Calculated properties

[transition-state theory on rev-vdW-DF2//r2SCAN+rVV10] otherwise Br-covered Si(001)-2×1, reaction AsH3(g) → AsH2* + H* (dissociative adsorption) at the two atoms of one dimer (bare Si and bare Si), 2.36 nm² cell (remark: r2SCAN+rVV10 missed its lab check on barriers): log10 of the rate in s⁻¹ per unoccupied site for gas-phase reactant at 1 Torr crossing the barrier at 800 °C = 4.4, log10 of the rate in s⁻¹ per unoccupied site for gas-phase reactant at 1 Torr crossing the barrier at 1000 °C = 4.2, log k (base 10, s⁻¹) referenced to the adsorbed state, T = 400 °C = 9.5, log k (base 10, s⁻¹) referenced to the adsorbed state, T = 600 °C = 10.2, log k (base 10, s⁻¹) referenced to the adsorbed state, T = 800 °C = 10.7, log k (base 10, s⁻¹) referenced to the adsorbed state, T = 1000 °C = 11.0
[r2SCAN + SOC] PtCd (P4/mmm), r2SCAN structure: resistivity–mean free path product for transport along a, constant-λ approximation = 13.1 ×10⁻¹⁶ Ω m², resistivity–mean free path product for transport along c, constant-λ approximation = 9.68 ×10⁻¹⁶ Ω m², ρλ product (constant mean free path, from the direction-averaged conductivity) = 11.7 ×10⁻¹⁶ Ω m²